bare Cu(111) versus amorphous HfO2 with 6.7 OH per nm², initial uptake of methoxo(methyl)bis(methylcyclopentadienyl)hafnium after the inhibitor butanethiol (100 Pa; a layer with a one-molecule gap in each cell wherever it stays), precursor at 10 Pa by transition-state theory on optB88-vdW//r²SCAN+rVV10 (no better than guessing on published processes) (remark: r2SCAN+rVV10 missed its lab check on sticking probabilities; first steps on ideal surfaces, not a film's selectivity; one patch of a glass that a learned potential made; the limits are for a further step that takes 1 s or no time; this approach missed its lab check on selectivity; uptake on Cu(111) is rough; uptake on HfO2 may be too low) -> minimum log10 ratio of the uptake rate on Cu(111) to that on HfO2 at 250 °C -25.2, upper end of the range of log10(rate on Cu(111) / rate on HfO2) for uptake at 250 °C -23.5